First-principles data

Calculations on an interstitial Ca atom (Ca_i) in Si (elemental silicon) (charge +1, spin 1/2, about C3v symmetry, nucleus: Si with 4 Si at 2.31 to 2.51 Å and 1 Ca at 2.55 Å, 2.55 Å from the atom with the most spin) with DD-PBE0 on HSE06 geometries (remark: probably depends on the cell's size; the isotropic part lacks core polarization) yield a ²⁹Si Fermi contact term of -109 MHz and a b(²⁹Si) (A∥ = a + 2b) of -1.99 MHz.